DFT results

According to GAM, Nb2Ru2CN (Imma, #74) (remark: doubtful) has a ΔH_mix relative to NbRuN (P4/nmm) and NbRuC (P4/nmm) of 4.366 meV per atom.
At the PBEsol level, Nb4Ru4C3N (I4mm, #107) (remark: doubtful: the cell and its end members may not have kept one structure) shows a ΔH_mix relative to NbRuN (P4/nmm) and NbRuC (P4/nmm) of -1.388 meV per atom.